## hexagonal Ta2AlC (space group P63/mmc, no. 194), bound B–vacancy pair, with the vacancy on the Al site,
PBEsol on rescaled r²SCAN geometries results
remark: not checked against measurements; the lowest interstitial has a host atom off its site, which may take a high barrier to reach; in the undisturbed crystal it would dissolve less, bind to vacancies more strongly and perhaps move faster
log₁₀(N_vac/N_host) for a trapped B fraction of 0.5 at T = 100 °C: -24.0
log₁₀(N_vac/N_host) for a trapped B fraction of 0.5 at T = 400 °C: -13.9
log₁₀(N_vac/N_host) for a trapped B fraction of 0.5 at T = 800 °C: -9.3